First-principles data

| Compound | Symmetry | Case | Functional | Remark | Result |
|---|---|---|---|---|---|
| Hf$_{8}$Sn$_{7}$O$_{32}$N | Fmmm | - | r²SCANh | - | volume per atom 12.1 Å³/atom |
| B2 MnZn(1 1 0) surface | - | - | r²SCAN | - | O adsorption energy (r2SCAN) -0.841 eV |
| chalcopyrite copper gallium ditelluride | I-42d | temperature: 300, doping: 20 | a constant relaxation time in r²SCAN with spin-orbit coupling | - | Seebeck coefficient at 300 K and an electron concentration of 10²⁰ cm⁻³ in the constant relaxation time approximation -90 μV/K; Seebeck coefficient at 300 K and a hole concentration of 10²⁰ cm⁻³ in the constant relaxation time approximation 90 μV/K |
| A15 niobium-three-tin(1 0 0) surface | - | - | r²SCAN+rVV10 | - | E$_{vac}$ − E$_{F}$ 3.95 eV |
| LaMg$_{4}$Ir | P3$_{2}$21 | - | r²SCAN | - | D$_{calc}$ 5.13 g/cc; crystal binding energy relative to isolated atoms 3.28 eV atom⁻¹; Fermi-level density of states 0.615 per eV per atom |
| Th3AsN3 | R-3 | - | a search for surface states (r²SCAN) | - | computed in-gap extent of unoccupied surface states below the bulk CBM 0.00 eV; computed band gap narrowing due to occupied surface states 0.14 eV; computed total extent of surface states into the band gap 0.14 eV |
| AgCd2GaS4 | Pmn21 | - | r²SCAN | - | formation energy -0.72 eV atom⁻¹ |
| AgCu$_{2}$GeTe$_{4}$(1 0 0) surface | I-42m | - | r²SCAN+rVV10 | - | surface energy 0.58 J m-2 |
| Mg$_{7}$Zn$_{16}$GeS$_{24}$ | Pm | without spin polarization | r²SCANh | - | formation energy -1.15 eV atom⁻¹ |
| Ta$_{3}$O$_{6}$N | Cm | - | HSE | - | HSE06 conduction-band complexity factor 1.3; HSE06 electron effective mass along the lightest direction 0.48 m0; largest principal electron effective mass (HSE06) 2.88 m0; smallest HSE06 direct gap between the first and second conduction bands near the band edge 0.31 eV; assured n-type complexity factor calculated with the HSE06 hybrid functional 1.3; assured DOS mass m$_{d}$* for electrons from HSE06 1.07 m0 |
| La2MgRh4Ge3 | P-4m2 | - | r²SCAN | - | D$_{calc}$ 8.21 g/cc; formation energy ΔE$_{cp}$ relative to the most competing phases 2 meV atom⁻¹; crystal binding energy relative to isolated atoms 5.19 eV atom⁻¹; Fermi-level density of states 0.68 per eV per atom |
| NaLiGa$_{2}$Si$_{4}$O$_{12}$ | C2 | - | G₀W₀@r²SCAN | - | computed electronic energy gap E$_{g}$ in the G0W0 approximation 8.03 eV |
| SmAlGe$_{2}$O$_{7}$(1 0 -1) surface | P2$_{1}$/c | - | r²SCAN | - | surface energy 1.20 J m-2 |
| Zr27AsTe26 | P-6m2 | - | r²SCAN | - | net spin moment 0.00 μB/atom |
| Mn11Pd21 | P4/mmm | (111) surface | r²SCAN | on the MnPd3 side of (111), with the saddle 0.50 eV below the gas | dissociative adsorption barrier of gas-phase H$_{2}$S (r2SCAN) 0.00 eV |
| Na2ZnSiO4 | Pc | (010) surface, on: cation | r²SCAN | - | H$_{2}$O adsorption energy at a metal or metalloid cation site -0.99 eV; NH$_{3}$ adsorption energy at a metal or metalloid cation site -0.89 eV; E$_{ads}$(H$_{2}$O) − E$_{ads}$(NH$_{3}$) on a metal or metalloid ion -0.09 eV |
| Y$_{6}$Ir$_{2}$O | P2$_{1}$/c | - | r²SCAN | the magnetic order is undecided | largest local moment 0.01 Bohr magnetons; magnetization 0.02 T; Fermi-level spin polarization magnitude 2 % |
| TiNi6Ge | Fm-3m | - | r²SCAN | - | D$_{calc}$ 8.77 g/cc; formation energy ΔE$_{cp}$ relative to the most competing phases 47 meV atom⁻¹; crystal binding energy relative to isolated atoms 4.87 eV atom⁻¹; Fermi-level density of states 0.26 per eV per atom |
| Bi$_{2}$Sn$_{2}$S$_{5}$(0001) surface | P-3m1 | - | band alignment in G0W0 (on r²SCAN's bands) | - | G₀W₀ ionisation potential (IP) 6.26 eV; E$_{vac}$ − E$_{CBM}$ (G0W0, most stable face) 5.44 eV |
| Be$_{2}$PbGeP$_{4}$ | I-4 | - | HSE | - | computed minimum vertical gap between the valence and conduction bands 1.28 eV |
| NaLaCu$_{2}$P$_{2}$ | P-3m1 | - | r²SCAN+rVV10 | - | net spin moment 0.00 μB/atom |
| SrCa$_{7}$Zn$_{24}$O$_{32}$ | P1 | - | B3LYP | - | volume per atom 13.6 Å³/atom |
| Sc6MgRu5 | Immm | - | r²SCAN | - | volume per atom 17.0 Å³/atom |
| HfMoN$_{2}$ | P6$_{3}$/mmc | - | r²SCAN | - | net spin moment 0.00 μB/atom |